compound & symmetry & system & theory & remark & result \\
\hline
substrate-free HfO2 film 5 cation layers thick, cut parallel to the (101) plane of the monoclinic P21/c crystal & - & pristine surface & r2SCAN on r2SCAN+rVV10 geometries & not checked against measurements & surface energy (mean of both faces) 1.84 J/m2; energy relative to the bulk monoclinic (P21/c) phase 937.3 meV per cation; magnitude of the difference between its faces' vacuum levels 0.73 eV \\
the gas-phase dissociation ReH → Re + H & - & - & ωB97M-V//ωB97X-D3(BJ) & not checked against measurements & bond dissociation energy at 0 K 2.10 eV \\
wurtzite AlN with Zn on 8.33% of the cation sites and Zr on 8.33% of the cation sites & - & (0001) film at -2% biaxial strain, one quasi-random Al40Zn4Zr4N48 cell & DFT-PBEsol & not checked against measurements & longitudinal sound speed along c at open circuit 9.76 km/s \\
amorphous multicomponent oxide with In, Ga and Zn cations in a mole ratio of 4:1:1 & - & Zn atom (bonded to 5 O at 2.02 to 2.22 Å) (the higher in coupling of 2 such), quenched structure 4, no defects & DFT-r2SCAN & such values missed their lab check; a learned potential made the glass & quadrupole coupling C_Q of ⁶⁷Zn 15.8 MHz; field-gradient asymmetry η 0.48 \\
pair of neutral Zr and Lu atoms in vacuum & - & lowest unrestricted SCF solution located & scalar-relativistic CCSD(T) & unlike r2SCAN's & net number of unpaired spins (1.6 Å apart) 1; net number of unpaired spins (2.4 Å apart) 1 \\
hydrogen interstitial (H_i) in amorphous Ga-Zn oxide with Ga:Zn = 2:1 & - & 168-atom supercell, sample 7 & DFT-r2SCAN & a learned potential made the glass; not checked against measurements & mean energy over all O sites, relative to the most stable form found (charge +1) 0.79 eV; standard deviation of the energy over all O sites (charge +1) 0.43 eV \\
aqueous conversion of [In(NH3)(OH)(H2O)4]²⁺ (octahedral, singlet) to [In(NH3)(OH)(H2O)3]²⁺ (trigonal bipyramidal, singlet) & - & balancing H2O in the liquid state & ωB97M-V/SMD//B3LYP-D4 with no outer waters & not checked against measurements & standard Gibbs energy change at 25 °C 22.5 kJ/mol \\
hydroxylated (-111) surface of monoclinic ZrO2 with 4.5 bridging OH groups per nm² & - & band of the antisymmetric C-H stretch of CH3 bonded to Si (6 modes per cell) at the reacting site after the step O-H* + SiMe3(NMe2) → O-SiMe3* + HNMe2, 1.3 nm² surface cell & DFT-PBEsol & not checked against measurements; the product may have lower forms; rough, from few k-points & infrared intensity (per cell, summed over both in-plane directions) 16 km/mol \\
gas-phase reaction SbH2(OtBu) → SbH2 + OtBu & - & - & PBE0-D3(BJ) & - & Sb-O distance to the leaving ligand in the reactant 1.959 Å; total Wiberg-Mayer bond order to the leaving ligand 0.78; relaxed force constant of the bond that breaks 307 N/m; Bader charge on the leaving ligand in the reactant -0.62 e; electronic dissociation energy to unrelaxed fragments 273 kJ/mol \\
boron monophosphide (BP) & F-43m & (111) coherent twin boundary, twinned by rotation, polarity preserved & PBEsol on r2SCAN geometries & - & step in an electron's potential energy across the fault (going towards the cation face) -0.047 eV \\
amorphous In-Ga-O with In:Ga = 1:1 & - & O atom (bonded to 4 In; 3.99 Å from the defect) at interstitial H (charge -1; as H on metal; nearest metals In at 1.9 Å, In at 2.3 Å, In at 2.7 Å, In at 3.2 Å and Ga at 3.4 Å) & DFT-r2SCAN & not checked against measurements; a learned potential made the glass; usually not the lowest form at this charge; without the cell's charged background, about 0.2 eV higher per unit of positive charge; with the core hole its sign may differ & initial-state O 1s binding-energy shift (relative to its element's mean in the defect-free film) 0.12 eV; initial-state O 1s binding-energy shift (relative to the same atom without the defect) -0.05 eV \\
the gas-phase dissociative electron attachment e⁻ + CoCp(CO) → Co(CO) + Cp⁻ & - & - & ωB97M-V//ωB97X-D3(BJ) & not checked against measurements; spin-contaminated & thermochemical threshold energy at 0 K 2.04 eV \\
surface reaction WO((CH3)3CN)(ads) → W((CH3)3CN)(ads) + O(ads) on W(110) & - & - & harmonic transition-state theory on RPBE//rev-vdW-DF2 & the saddle has no imaginary mode on a rigid slab; the barrier may be too low, as DFT didn't follow the whole path & log10 of the forward rate constant in s⁻¹ (200 °C) -2.8; log10 of the forward rate constant in s⁻¹ (300 °C) -0.2; log10 of the forward rate constant in s⁻¹ (400 °C) 1.7 \\
pair of neutral Ni and Ba atoms in vacuum & - & lowest-energy state found, zero impact parameter, as a function of c.m. collision energy & scalar-relativistic ωB97M-V & not checked against measurements & distance of closest approach (at 1 eV) 1.829 Å; distance of closest approach (at 3 eV) 1.719 Å; distance of closest approach (at 10 eV) 1.536 Å; distance of closest approach (at 30 eV) 1.327 Å; distance of closest approach (at 100 eV) 1.080 Å; distance of closest approach (at 300 eV) 0.864 Å \\
gaseous Co(CH2CHCH2)(CO)3 & - & 10 Pa in 100 Pa of N2 & unimolecular rate theory on r2SCAN-D4//PBE0-D3(BJ) & the same calculation in ωB97M-V missed its lab check on main-group rates & log10 of an upper bound on the total one-step unimolecular decomposition rate in s⁻¹ (100 °C) -0.5; log10 of an upper bound on the total one-step unimolecular decomposition rate in s⁻¹ (200 °C) 3.1; log10 of an upper bound on the total one-step unimolecular decomposition rate in s⁻¹ (300 °C) 4.9; log10 of an upper bound on the total one-step unimolecular decomposition rate in s⁻¹ (400 °C) 5.8; temperature at which an upper bound on the total one-step unimolecular decomposition rate reaches 0.01 s⁻¹ 70 °C \\
amorphous In-Zn oxide (In:Zn = 1:1) & - & O atom (bonded to 2 In and 2 Zn; 2.87 Å from the defect) at an O vacancy holding one H (charge -1; as H on metal; the missing O was bonded to 2 In and 1 Zn; nearest metals In at 1.9 Å, Zn at 2.1 Å, In at 2.2 Å, In at 3.2 Å and Zn at 3.6 Å) & LAK on r2SCAN geometries & such values missed their lab check; a learned potential made the glass; the structure isn't a minimum in HSE06; it may ionize in a larger cell; metals trap two of the electrons, and in HSE06 such forms are almost never as stable as charge +1 & quadrupole coupling C_Q of ¹⁷O 1.28 MHz \\